Relaxed structures from a DFT study of an adlayer of atomic P on Rh(100)

They can include metastable forms and reference structures, such as a clean host or a free molecule. Learned potentials proposed many of the starting structures, and made any amorphous part.

A slab (P12Rh80), relaxed in rev-vdW-DF2 with the first 48 atoms held:
92
Lattice="10.7803 0 0 0 10.7803 0 0 0 22.5" pbc="T T F"
Rh 0 0 6
Rh 2.695 0 6
Rh 5.39 0 6
Rh 8.085 0 6
Rh 0 2.695 6
Rh 2.695 2.695 6
Rh 5.39 2.695 6
Rh 8.085 2.695 6
Rh 0 5.39 6
Rh 2.695 5.39 6
Rh 5.39 5.39 6
Rh 8.085 5.39 6
Rh 0 8.085 6
Rh 2.695 8.085 6
Rh 5.39 8.085 6
Rh 8.085 8.085 6
Rh 1.347 1.347 7.906
Rh 4.043 1.347 7.906
Rh 6.738 1.347 7.906
Rh 9.433 1.347 7.906
Rh 1.347 4.043 7.906
Rh 4.043 4.043 7.906
Rh 6.738 4.043 7.906
Rh 9.433 4.043 7.906
Rh 1.347 6.738 7.906
Rh 4.043 6.738 7.906
Rh 6.738 6.738 7.906
Rh 9.433 6.738 7.906
Rh 1.347 9.433 7.906
Rh 4.043 9.433 7.906
Rh 6.738 9.433 7.906
Rh 9.433 9.433 7.906
Rh 0 0 9.811
Rh 2.695 0 9.811
Rh 5.39 0 9.811
Rh 8.085 0 9.811
Rh 0 2.695 9.811
Rh 2.695 2.695 9.811
Rh 5.39 2.695 9.811
Rh 8.085 2.695 9.811
Rh 0 5.39 9.811
Rh 2.695 5.39 9.811
Rh 5.39 5.39 9.811
Rh 8.085 5.39 9.811
Rh 0 8.085 9.811
Rh 2.695 8.085 9.811
Rh 5.39 8.085 9.811
Rh 8.085 8.085 9.811
Rh 1.348 1.348 11.711
Rh 4.043 1.347 11.685
Rh 6.737 1.347 11.711
Rh 9.433 1.348 11.685
Rh 4.042 4.023 11.709
Rh 9.433 4.023 11.709
Rh 1.347 4.062 11.709
Rh 6.738 4.062 11.709
Rh 1.347 6.738 11.685
Rh 4.043 6.738 11.711
Rh 6.738 6.738 11.685
Rh 9.433 6.738 11.712
Rh 1.347 9.414 11.709
Rh 6.738 9.413 11.709
Rh 4.042 9.452 11.709
Rh 9.433 9.452 11.709
Rh 2.703 0.008 13.708
Rh 5.382 0.009 13.708
Rh 8.093 0.01 13.707
Rh 10.772 0.009 13.708
Rh 2.703 2.685 13.708
Rh 5.382 2.686 13.708
Rh 8.093 2.687 13.707
Rh 10.772 2.686 13.707
Rh 0.008 5.399 13.708
Rh 2.687 5.399 13.707
Rh 5.398 5.399 13.707
Rh 8.077 5.4 13.708
Rh 0.008 8.076 13.708
Rh 2.687 8.075 13.707
Rh 5.398 8.076 13.707
Rh 8.077 8.077 13.708
P 4.042 1.347 15.118
P 9.433 1.348 15.119
P 1.347 6.737 15.12
P 6.738 6.738 15.117
P 1.348 3.888 15.158
P 6.737 3.888 15.158
P 4.043 4.198 15.158
P 9.433 4.197 15.158
P 4.043 9.276 15.158
P 9.432 9.28 15.158
P 1.348 9.587 15.157
P 6.737 9.588 15.158

A slab (P16Rh80), relaxed in rev-vdW-DF2 with the first 48 atoms held:
96
Lattice="10.7803 0 0 0 10.7803 0 0 0 22.5" pbc="T T F"
Rh 0 0 6
Rh 2.695 0 6
Rh 5.39 0 6
Rh 8.085 0 6
Rh 0 2.695 6
Rh 2.695 2.695 6
Rh 5.39 2.695 6
Rh 8.085 2.695 6
Rh 0 5.39 6
Rh 2.695 5.39 6
Rh 5.39 5.39 6
Rh 8.085 5.39 6
Rh 0 8.085 6
Rh 2.695 8.085 6
Rh 5.39 8.085 6
Rh 8.085 8.085 6
Rh 1.347 1.347 7.906
Rh 4.043 1.347 7.906
Rh 6.738 1.347 7.906
Rh 9.433 1.347 7.906
Rh 1.347 4.043 7.906
Rh 4.043 4.043 7.906
Rh 6.738 4.043 7.906
Rh 9.433 4.043 7.906
Rh 1.347 6.738 7.906
Rh 4.043 6.738 7.906
Rh 6.738 6.738 7.906
Rh 9.433 6.738 7.906
Rh 1.347 9.433 7.906
Rh 4.043 9.433 7.906
Rh 6.738 9.433 7.906
Rh 9.433 9.433 7.906
Rh 0 0 9.811
Rh 2.695 0 9.811
Rh 5.39 0 9.811
Rh 8.085 0 9.811
Rh 0 2.695 9.811
Rh 2.695 2.695 9.811
Rh 5.39 2.695 9.811
Rh 8.085 2.695 9.811
Rh 0 5.39 9.811
Rh 2.695 5.39 9.811
Rh 5.39 5.39 9.811
Rh 8.085 5.39 9.811
Rh 0 8.085 9.811
Rh 2.695 8.085 9.811
Rh 5.39 8.085 9.811
Rh 8.085 8.085 9.811
Rh 1.347 1.347 11.69
Rh 4.043 1.347 11.69
Rh 6.738 1.347 11.69
Rh 9.433 1.348 11.69
Rh 1.347 4.043 11.69
Rh 4.043 4.043 11.69
Rh 6.738 4.043 11.69
Rh 9.433 4.042 11.69
Rh 1.348 6.738 11.69
Rh 4.043 6.737 11.69
Rh 6.738 6.738 11.69
Rh 9.433 6.737 11.69
Rh 1.347 9.433 11.69
Rh 4.043 9.433 11.69
Rh 6.738 9.433 11.69
Rh 9.433 9.433 11.69
Rh 0 0 13.742
Rh 2.695 0 13.742
Rh 5.39 0 13.742
Rh 8.085 0 13.742
Rh 0 2.695 13.742
Rh 2.695 2.695 13.741
Rh 5.39 2.695 13.742
Rh 8.085 2.695 13.742
Rh 0 5.39 13.742
Rh 2.695 5.39 13.742
Rh 5.39 5.39 13.742
Rh 8.085 5.39 13.742
Rh 0 8.085 13.741
Rh 2.695 8.085 13.742
Rh 5.39 8.085 13.742
Rh 8.085 8.085 13.741
P 1.348 1.348 15.23
P 4.042 1.347 15.229
P 6.737 1.348 15.23
P 9.432 1.346 15.229
P 1.348 4.042 15.23
P 4.043 4.043 15.229
P 6.737 4.042 15.23
P 9.433 4.043 15.229
P 1.347 6.737 15.229
P 4.043 6.738 15.23
P 6.738 6.737 15.229
P 9.434 6.739 15.23
P 1.347 9.433 15.229
P 4.042 9.432 15.23
P 6.738 9.433 15.229
P 9.432 9.431 15.23

A slab (P16Rh80), relaxed in rev-vdW-DF2 with the first 48 atoms held:
96
Lattice="10.7803 0 0 0 10.7803 0 0 0 22.5" pbc="T T F"
Rh 0 0 6
Rh 2.695 0 6
Rh 5.39 0 6
Rh 8.085 0 6
Rh 0 2.695 6
Rh 2.695 2.695 6
Rh 5.39 2.695 6
Rh 8.085 2.695 6
Rh 0 5.39 6
Rh 2.695 5.39 6
Rh 5.39 5.39 6
Rh 8.085 5.39 6
Rh 0 8.085 6
Rh 2.695 8.085 6
Rh 5.39 8.085 6
Rh 8.085 8.085 6
Rh 1.347 1.347 7.906
Rh 4.043 1.347 7.906
Rh 6.738 1.347 7.906
Rh 9.433 1.347 7.906
Rh 1.347 4.043 7.906
Rh 4.043 4.043 7.906
Rh 6.738 4.043 7.906
Rh 9.433 4.043 7.906
Rh 1.347 6.738 7.906
Rh 4.043 6.738 7.906
Rh 6.738 6.738 7.906
Rh 9.433 6.738 7.906
Rh 1.347 9.433 7.906
Rh 4.043 9.433 7.906
Rh 6.738 9.433 7.906
Rh 9.433 9.433 7.906
Rh 0 0 9.811
Rh 2.695 0 9.811
Rh 5.39 0 9.811
Rh 8.085 0 9.811
Rh 0 2.695 9.811
Rh 2.695 2.695 9.811
Rh 5.39 2.695 9.811
Rh 8.085 2.695 9.811
Rh 0 5.39 9.811
Rh 2.695 5.39 9.811
Rh 5.39 5.39 9.811
Rh 8.085 5.39 9.811
Rh 0 8.085 9.811
Rh 2.695 8.085 9.811
Rh 5.39 8.085 9.811
Rh 8.085 8.085 9.811
Rh 1.351 1.337 11.686
Rh 4.045 1.338 11.7
Rh 6.74 1.345 11.703
Rh 9.429 1.34 11.698
Rh 1.353 4.046 11.678
Rh 4.053 4.041 11.684
Rh 6.74 4.044 11.695
Rh 9.421 4.041 11.675
Rh 4.043 6.743 11.702
Rh 6.737 6.735 11.696
Rh 9.426 6.742 11.69
Rh 1.35 6.752 11.686
Rh 1.351 9.435 11.707
Rh 4.037 9.434 11.707
Rh 6.737 9.434 11.706
Rh 9.431 9.434 11.702
Rh 10.757 2.733 13.634
Rh 2.695 2.717 13.705
Rh 5.431 2.735 13.729
Rh 0.01 5.379 13.651
Rh 2.685 5.381 13.655
Rh 10.76 8.043 13.736
Rh 5.405 8.052 13.731
Rh -0.001 0.012 13.792
Rh 8.087 0.003 13.761
Rh 8.103 2.707 13.769
Rh 5.382 5.375 13.769
Rh 8.095 5.377 13.761
Rh 2.676 8.062 13.83
Rh 8.086 8.078 13.757
Rh 2.684 10.777 13.816
Rh 5.394 10.777 13.798
P 4.098 1.455 15.14
P 1.285 1.57 15.118
P 9.445 1.365 15.245
P 3.859 4.082 15.204
P 6.752 4.051 15.244
P 9.603 4.063 15.181
P 1.345 6.497 15.195
P 4.022 6.689 15.245
P 6.744 6.722 15.24
P 9.449 6.704 15.22
P 1.251 9.361 15.198
P 4.115 9.353 15.228
P 6.761 1.355 15.253
P 6.75 9.425 15.253
P 9.424 9.433 15.257
P 2.619 0.123 16.378

A slab (P16Rh80), relaxed in rev-vdW-DF2 with the first 48 atoms held:
96
Lattice="10.7803 0 0 0 10.7803 0 0 0 22.5" pbc="T T F"
Rh 0 0 6
Rh 2.695 0 6
Rh 5.39 0 6
Rh 8.085 0 6
Rh 0 2.695 6
Rh 2.695 2.695 6
Rh 5.39 2.695 6
Rh 8.085 2.695 6
Rh 0 5.39 6
Rh 2.695 5.39 6
Rh 5.39 5.39 6
Rh 8.085 5.39 6
Rh 0 8.085 6
Rh 2.695 8.085 6
Rh 5.39 8.085 6
Rh 8.085 8.085 6
Rh 1.347 1.347 7.906
Rh 4.043 1.347 7.906
Rh 6.738 1.347 7.906
Rh 9.433 1.347 7.906
Rh 1.347 4.043 7.906
Rh 4.043 4.043 7.906
Rh 6.738 4.043 7.906
Rh 9.433 4.043 7.906
Rh 1.347 6.738 7.906
Rh 4.043 6.738 7.906
Rh 6.738 6.738 7.906
Rh 9.433 6.738 7.906
Rh 1.347 9.433 7.906
Rh 4.043 9.433 7.906
Rh 6.738 9.433 7.906
Rh 9.433 9.433 7.906
Rh 0 0 9.811
Rh 2.695 0 9.811
Rh 5.39 0 9.811
Rh 8.085 0 9.811
Rh 0 2.695 9.811
Rh 2.695 2.695 9.811
Rh 5.39 2.695 9.811
Rh 8.085 2.695 9.811
Rh 0 5.39 9.811
Rh 2.695 5.39 9.811
Rh 5.39 5.39 9.811
Rh 8.085 5.39 9.811
Rh 0 8.085 9.811
Rh 2.695 8.085 9.811
Rh 5.39 8.085 9.811
Rh 8.085 8.085 9.811
Rh 1.347 1.342 11.699
Rh 4.04 1.342 11.693
Rh 6.753 1.347 11.696
Rh 9.437 1.345 11.702
Rh 1.347 4.043 11.695
Rh 4.03 4.043 11.677
Rh 6.744 4.043 11.691
Rh 9.43 4.043 11.681
Rh 1.347 6.743 11.699
Rh 4.039 6.743 11.693
Rh 6.752 6.739 11.696
Rh 9.437 6.74 11.702
Rh 1.335 9.433 11.718
Rh 4.035 9.433 11.696
Rh 6.736 9.433 11.705
Rh 9.431 9.433 11.709
Rh 5.386 2.697 13.636
Rh 5.386 5.388 13.636
Rh 8.066 0.013 13.734
Rh 0.031 2.704 13.691
Rh 8.075 2.71 13.722
Rh 0.03 5.381 13.691
Rh 8.074 5.375 13.723
Rh 5.385 8.088 13.747
Rh 8.066 8.072 13.735
Rh 5.386 10.777 13.748
Rh 10.743 0.01 13.775
Rh 2.715 2.707 13.758
Rh 2.714 5.378 13.758
Rh 2.681 8.088 13.753
Rh 10.743 8.075 13.775
Rh 2.682 10.778 13.753
P 6.71 1.47 15.138
P 6.71 6.615 15.137
P 1.33 1.349 15.193
P 4.062 1.367 15.213
P 1.31 4.043 15.187
P 4.237 4.043 15.167
P 1.33 6.736 15.194
P 4.062 6.719 15.213
P 1.262 9.433 15.209
P 4.032 9.433 15.236
P 6.788 9.433 15.193
P 9.508 2.411 15.548
P 9.508 5.675 15.549
P 9.354 0.146 15.642
P 9.354 7.939 15.642
P 7.968 4.043 15.809

A slab (P16Rh80), relaxed in rev-vdW-DF2 with the first 48 atoms held:
96
Lattice="10.7803 0 0 0 10.7803 0 0 0 22.5" pbc="T T F"
Rh 0 0 6
Rh 2.695 0 6
Rh 5.39 0 6
Rh 8.085 0 6
Rh 0 2.695 6
Rh 2.695 2.695 6
Rh 5.39 2.695 6
Rh 8.085 2.695 6
Rh 0 5.39 6
Rh 2.695 5.39 6
Rh 5.39 5.39 6
Rh 8.085 5.39 6
Rh 0 8.085 6
Rh 2.695 8.085 6
Rh 5.39 8.085 6
Rh 8.085 8.085 6
Rh 1.347 1.347 7.906
Rh 4.043 1.347 7.906
Rh 6.738 1.347 7.906
Rh 9.433 1.347 7.906
Rh 1.347 4.043 7.906
Rh 4.043 4.043 7.906
Rh 6.738 4.043 7.906
Rh 9.433 4.043 7.906
Rh 1.347 6.738 7.906
Rh 4.043 6.738 7.906
Rh 6.738 6.738 7.906
Rh 9.433 6.738 7.906
Rh 1.347 9.433 7.906
Rh 4.043 9.433 7.906
Rh 6.738 9.433 7.906
Rh 9.433 9.433 7.906
Rh 0 0 9.811
Rh 2.695 0 9.811
Rh 5.39 0 9.811
Rh 8.085 0 9.811
Rh 0 2.695 9.811
Rh 2.695 2.695 9.811
Rh 5.39 2.695 9.811
Rh 8.085 2.695 9.811
Rh 0 5.39 9.811
Rh 2.695 5.39 9.811
Rh 5.39 5.39 9.811
Rh 8.085 5.39 9.811
Rh 0 8.085 9.811
Rh 2.695 8.085 9.811
Rh 5.39 8.085 9.811
Rh 8.085 8.085 9.811
Rh 1.345 1.345 11.706
Rh 4.046 1.344 11.703
Rh 6.739 1.344 11.705
Rh 9.435 1.344 11.707
Rh 1.344 4.046 11.703
Rh 4.043 4.043 11.689
Rh 6.738 4.029 11.675
Rh 9.439 4.039 11.702
Rh 1.344 6.739 11.705
Rh 4.029 6.738 11.675
Rh 6.734 6.734 11.666
Rh 9.452 6.734 11.682
Rh 1.344 9.435 11.707
Rh 4.039 9.439 11.702
Rh 9.437 9.438 11.705
Rh 6.734 9.452 11.682
Rh 8.05 8.05 13.608
Rh 2.731 2.731 13.709
Rh 8.044 2.734 13.736
Rh 5.402 5.402 13.652
Rh 8.072 5.404 13.654
Rh 2.734 8.044 13.736
Rh 5.403 8.073 13.654
Rh 2.707 -0.001 13.798
Rh 5.402 2.707 13.759
Rh 10.779 2.707 13.799
Rh 2.707 5.402 13.759
Rh 10.769 5.404 13.77
Rh 10.762 8.068 13.816
Rh 5.404 10.77 13.77
Rh 8.068 10.762 13.817
Rh 10.775 10.775 13.816
P 1.437 1.437 15.205
P 9.349 1.421 15.194
P 4.076 4.077 15.214
P 9.403 4.09 15.229
P 6.732 4.238 15.179
P 4.238 6.732 15.179
P 9.226 6.741 15.195
P 6.741 9.226 15.195
P 9.316 9.316 15.226
P 1.421 9.35 15.192
P 4.09 9.404 15.229
P 4.065 1.355 15.253
P 6.715 1.352 15.254
P 1.355 4.065 15.254
P 1.351 6.715 15.254
P 10.776 10.774 16.413

A slab (P17Rh80), relaxed in rev-vdW-DF2 with the first 48 atoms held:
97
Lattice="10.7803 0 0 0 10.7803 0 0 0 22.5" pbc="T T F"
Rh 0 0 6
Rh 2.695 0 6
Rh 5.39 0 6
Rh 8.085 0 6
Rh 0 2.695 6
Rh 2.695 2.695 6
Rh 5.39 2.695 6
Rh 8.085 2.695 6
Rh 0 5.39 6
Rh 2.695 5.39 6
Rh 5.39 5.39 6
Rh 8.085 5.39 6
Rh 0 8.085 6
Rh 2.695 8.085 6
Rh 5.39 8.085 6
Rh 8.085 8.085 6
Rh 1.347 1.347 7.906
Rh 4.043 1.347 7.906
Rh 6.738 1.347 7.906
Rh 9.433 1.347 7.906
Rh 1.347 4.043 7.906
Rh 4.043 4.043 7.906
Rh 6.738 4.043 7.906
Rh 9.433 4.043 7.906
Rh 1.347 6.738 7.906
Rh 4.043 6.738 7.906
Rh 6.738 6.738 7.906
Rh 9.433 6.738 7.906
Rh 1.347 9.433 7.906
Rh 4.043 9.433 7.906
Rh 6.738 9.433 7.906
Rh 9.433 9.433 7.906
Rh 0 0 9.811
Rh 2.695 0 9.811
Rh 5.39 0 9.811
Rh 8.085 0 9.811
Rh 0 2.695 9.811
Rh 2.695 2.695 9.811
Rh 5.39 2.695 9.811
Rh 8.085 2.695 9.811
Rh 0 5.39 9.811
Rh 2.695 5.39 9.811
Rh 5.39 5.39 9.811
Rh 8.085 5.39 9.811
Rh 0 8.085 9.811
Rh 2.695 8.085 9.811
Rh 5.39 8.085 9.811
Rh 8.085 8.085 9.811
Rh 1.345 1.345 11.682
Rh 4.048 1.346 11.693
Rh 6.733 1.346 11.693
Rh 9.435 1.345 11.682
Rh 1.346 4.048 11.693
Rh 4.047 4.047 11.699
Rh 6.733 4.047 11.699
Rh 9.434 4.048 11.693
Rh 1.346 6.732 11.693
Rh 4.047 6.733 11.699
Rh 6.734 6.733 11.699
Rh 9.434 6.733 11.693
Rh 1.345 9.436 11.682
Rh 4.048 9.435 11.693
Rh 6.732 9.435 11.693
Rh 9.436 9.436 11.682
Rh 0 0 13.739
Rh 2.695 0 13.735
Rh 8.085 0 13.735
Rh 0 2.695 13.734
Rh 2.667 2.666 13.687
Rh 8.113 2.667 13.687
Rh 0 8.085 13.736
Rh 2.666 8.114 13.688
Rh 8.114 8.114 13.687
Rh 5.39 0.001 13.763
Rh 5.39 2.695 13.793
Rh 0 5.39 13.763
Rh 2.695 5.39 13.792
Rh 5.39 5.391 13.819
Rh 8.085 5.39 13.792
Rh 5.39 8.086 13.791
P 1.347 1.346 15.221
P 4.029 1.343 15.245
P 6.752 1.344 15.245
P 9.433 1.347 15.221
P 1.344 4.029 15.244
P 3.95 3.951 15.219
P 6.83 3.951 15.22
P 9.436 4.028 15.244
P 1.344 6.75 15.244
P 3.951 6.83 15.217
P 6.83 6.831 15.219
P 9.436 6.751 15.245
P 1.346 9.434 15.22
P 4.03 9.437 15.244
P 6.751 9.435 15.244
P 9.434 9.433 15.221
P 5.387 5.391 16.419

A slab (P17Rh80), relaxed in rev-vdW-DF2 with the first 48 atoms held:
97
Lattice="10.7803 0 0 0 10.7803 0 0 0 22.5" pbc="T T F"
Rh 0 0 6
Rh 2.695 0 6
Rh 5.39 0 6
Rh 8.085 0 6
Rh 0 2.695 6
Rh 2.695 2.695 6
Rh 5.39 2.695 6
Rh 8.085 2.695 6
Rh 0 5.39 6
Rh 2.695 5.39 6
Rh 5.39 5.39 6
Rh 8.085 5.39 6
Rh 0 8.085 6
Rh 2.695 8.085 6
Rh 5.39 8.085 6
Rh 8.085 8.085 6
Rh 1.347 1.347 7.906
Rh 4.043 1.347 7.906
Rh 6.738 1.347 7.906
Rh 9.433 1.347 7.906
Rh 1.347 4.043 7.906
Rh 4.043 4.043 7.906
Rh 6.738 4.043 7.906
Rh 9.433 4.043 7.906
Rh 1.347 6.738 7.906
Rh 4.043 6.738 7.906
Rh 6.738 6.738 7.906
Rh 9.433 6.738 7.906
Rh 1.347 9.433 7.906
Rh 4.043 9.433 7.906
Rh 6.738 9.433 7.906
Rh 9.433 9.433 7.906
Rh 0 0 9.811
Rh 2.695 0 9.811
Rh 5.39 0 9.811
Rh 8.085 0 9.811
Rh 0 2.695 9.811
Rh 2.695 2.695 9.811
Rh 5.39 2.695 9.811
Rh 8.085 2.695 9.811
Rh 0 5.39 9.811
Rh 2.695 5.39 9.811
Rh 5.39 5.39 9.811
Rh 8.085 5.39 9.811
Rh 0 8.085 9.811
Rh 2.695 8.085 9.811
Rh 5.39 8.085 9.811
Rh 8.085 8.085 9.811
Rh 1.333 1.347 11.693
Rh 6.735 1.345 11.703
Rh 9.434 1.336 11.704
Rh 4.045 1.355 11.688
Rh 6.726 4.044 11.704
Rh 9.435 4.045 11.705
Rh 1.339 4.051 11.702
Rh 4.05 4.05 11.701
Rh 1.338 6.728 11.695
Rh 4.052 6.726 11.681
Rh 6.737 6.723 11.693
Rh 9.441 6.729 11.702
Rh 1.335 9.442 11.681
Rh 4.055 9.445 11.676
Rh 6.746 9.435 11.688
Rh 9.44 9.44 11.701
Rh 2.688 2.714 13.649
Rh 2.705 8.095 13.56
Rh 8.104 8.079 13.648
Rh 2.712 0.001 13.716
Rh 8.069 2.678 13.667
Rh 5.391 8.102 13.715
Rh 5.38 10.77 13.659
Rh 5.358 2.675 13.841
Rh 10.77 2.692 13.8
Rh 2.695 5.421 13.801
Rh 5.377 5.39 13.822
Rh 8.082 5.38 13.8
Rh 10.779 5.389 13.784
Rh 0.031 8.085 13.801
Rh 8.066 10.748 13.841
Rh -0.001 10.767 13.822
P 3.975 6.971 15.147
P 1.581 9.365 15.147
P 4.086 1.111 15.227
P 1.463 1.413 15.16
P 9.345 1.42 15.237
P 3.93 3.969 15.212
P 6.81 3.955 15.237
P 6.803 6.853 15.16
P 9.36 9.32 15.212
P 6.501 9.476 15.227
P 6.714 1.323 15.275
P 9.426 4.036 15.268
P 1.351 4.052 15.271
P 9.442 6.741 15.271
P 1.364 6.753 15.278
P 5.322 5.486 16.372
P 0.095 10.711 16.372

A slab (P17Rh80), relaxed in rev-vdW-DF2 with the first 48 atoms held:
97
Lattice="10.7803 0 0 0 10.7803 0 0 0 22.5" pbc="T T F"
Rh 0 0 6
Rh 2.695 0 6
Rh 5.39 0 6
Rh 8.085 0 6
Rh 0 2.695 6
Rh 2.695 2.695 6
Rh 5.39 2.695 6
Rh 8.085 2.695 6
Rh 0 5.39 6
Rh 2.695 5.39 6
Rh 5.39 5.39 6
Rh 8.085 5.39 6
Rh 0 8.085 6
Rh 2.695 8.085 6
Rh 5.39 8.085 6
Rh 8.085 8.085 6
Rh 1.347 1.347 7.906
Rh 4.043 1.347 7.906
Rh 6.738 1.347 7.906
Rh 9.433 1.347 7.906
Rh 1.347 4.043 7.906
Rh 4.043 4.043 7.906
Rh 6.738 4.043 7.906
Rh 9.433 4.043 7.906
Rh 1.347 6.738 7.906
Rh 4.043 6.738 7.906
Rh 6.738 6.738 7.906
Rh 9.433 6.738 7.906
Rh 1.347 9.433 7.906
Rh 4.043 9.433 7.906
Rh 6.738 9.433 7.906
Rh 9.433 9.433 7.906
Rh 0 0 9.811
Rh 2.695 0 9.811
Rh 5.39 0 9.811
Rh 8.085 0 9.811
Rh 0 2.695 9.811
Rh 2.695 2.695 9.811
Rh 5.39 2.695 9.811
Rh 8.085 2.695 9.811
Rh 0 5.39 9.811
Rh 2.695 5.39 9.811
Rh 5.39 5.39 9.811
Rh 8.085 5.39 9.811
Rh 0 8.085 9.811
Rh 2.695 8.085 9.811
Rh 5.39 8.085 9.811
Rh 8.085 8.085 9.811
Rh 1.347 1.347 11.697
Rh 6.737 1.348 11.691
Rh 9.435 1.326 11.689
Rh 4.04 1.369 11.689
Rh 1.369 4.04 11.689
Rh 6.73 4.046 11.696
Rh 9.458 4.017 11.681
Rh 4.057 4.057 11.706
Rh 1.347 6.738 11.69
Rh 4.046 6.731 11.697
Rh 6.737 6.737 11.697
Rh 9.429 6.745 11.697
Rh 1.326 9.435 11.689
Rh 6.745 9.429 11.697
Rh 9.418 9.418 11.707
Rh 4.017 9.458 11.681
Rh 8.156 5.319 13.618
Rh 5.319 8.156 13.619
Rh 2.679 0.016 13.749
Rh 5.359 0.072 13.708
Rh 8.116 2.623 13.708
Rh 0.016 2.679 13.75
Rh 2.711 2.711 13.743
Rh 0.073 5.36 13.707
Rh 2.622 8.115 13.708
Rh 10.764 10.764 13.745
Rh 5.425 2.753 13.794
Rh 2.753 5.424 13.792
Rh 10.721 8.051 13.793
Rh 8.051 10.722 13.792
Rh 5.489 5.489 13.88
Rh 7.986 7.987 13.879
P 1.348 1.348 15.238
P 6.737 1.346 15.235
P 9.436 1.323 15.236
P 4.039 1.373 15.235
P 1.373 4.04 15.235
P 4.036 4.037 15.227
P 9.435 4.043 15.224
P 6.907 4.089 15.179
P 9.385 6.568 15.178
P 1.349 6.737 15.235
P 4.09 6.907 15.181
P 1.323 9.436 15.236
P 4.04 9.433 15.224
P 6.569 9.386 15.18
P 9.439 9.44 15.228
P 5.949 5.944 16.291
P 7.531 7.529 16.29

A slab (P17Rh80), relaxed in rev-vdW-DF2 with the first 48 atoms held:
97
Lattice="10.7803 0 0 0 10.7803 0 0 0 22.5" pbc="T T F"
Rh 0 0 6
Rh 2.695 0 6
Rh 5.39 0 6
Rh 8.085 0 6
Rh 0 2.695 6
Rh 2.695 2.695 6
Rh 5.39 2.695 6
Rh 8.085 2.695 6
Rh 0 5.39 6
Rh 2.695 5.39 6
Rh 5.39 5.39 6
Rh 8.085 5.39 6
Rh 0 8.085 6
Rh 2.695 8.085 6
Rh 5.39 8.085 6
Rh 8.085 8.085 6
Rh 1.347 1.347 7.906
Rh 4.043 1.347 7.906
Rh 6.738 1.347 7.906
Rh 9.433 1.347 7.906
Rh 1.347 4.043 7.906
Rh 4.043 4.043 7.906
Rh 6.738 4.043 7.906
Rh 9.433 4.043 7.906
Rh 1.347 6.738 7.906
Rh 4.043 6.738 7.906
Rh 6.738 6.738 7.906
Rh 9.433 6.738 7.906
Rh 1.347 9.433 7.906
Rh 4.043 9.433 7.906
Rh 6.738 9.433 7.906
Rh 9.433 9.433 7.906
Rh 0 0 9.811
Rh 2.695 0 9.811
Rh 5.39 0 9.811
Rh 8.085 0 9.811
Rh 0 2.695 9.811
Rh 2.695 2.695 9.811
Rh 5.39 2.695 9.811
Rh 8.085 2.695 9.811
Rh 0 5.39 9.811
Rh 2.695 5.39 9.811
Rh 5.39 5.39 9.811
Rh 8.085 5.39 9.811
Rh 0 8.085 9.811
Rh 2.695 8.085 9.811
Rh 5.39 8.085 9.811
Rh 8.085 8.085 9.811
Rh 1.344 1.337 11.695
Rh 4.051 1.34 11.715
Rh 6.73 1.345 11.716
Rh 9.437 1.34 11.699
Rh 1.347 4.039 11.677
Rh 4.057 4.043 11.709
Rh 9.431 4.049 11.691
Rh 6.73 4.052 11.714
Rh 1.34 6.721 11.666
Rh 4.064 6.726 11.691
Rh 6.729 6.733 11.712
Rh 9.422 6.726 11.674
Rh 4.055 9.441 11.708
Rh 6.729 9.442 11.712
Rh 9.431 9.447 11.69
Rh 1.341 9.458 11.672
Rh 2.652 8.083 13.528
Rh 0.017 8.071 13.63
Rh 8.142 8.081 13.646
Rh 0.014 2.699 13.743
Rh 2.641 2.682 13.659
Rh 8.135 2.71 13.659
Rh 0.005 5.399 13.66
Rh 2.677 5.405 13.722
Rh 8.09 0 13.812
Rh 5.388 5.409 13.842
Rh 8.095 5.413 13.836
Rh 2.695 10.746 13.836
Rh 0.016 10.764 13.78
Rh 5.391 0.003 13.856
Rh 5.394 2.701 13.859
Rh 5.363 8.092 13.856
P 1.338 1.357 15.243
P 9.453 1.363 15.243
P 3.914 3.991 15.183
P 9.471 4.05 15.226
P 1.31 4.213 15.189
P 9.662 6.749 15.179
P 3.773 6.844 15.185
P 1.351 9.218 15.174
P 9.468 9.386 15.214
P 3.941 1.42 15.255
P 6.845 1.439 15.263
P 6.829 3.974 15.273
P 6.833 6.862 15.253
P 3.914 9.288 15.31
P 6.833 9.321 15.261
P 5.285 5.479 16.381
P 5.388 10.752 16.442
